P in Si(001) at +2.2% strain under Sb at Δμ = −0.44 eV | DFT-r2SCAN | γ_surf: 0.731 J/m² | Δμ at which the surface clears: -1.12 eV | chemical-potential margin to the nearest phase boundary: 0.65 eV